r2SCAN run on MgMn2Au8 (space group C2/m) finished: largest on-site spin moment (sphere-integrated) = 4.26 μ_B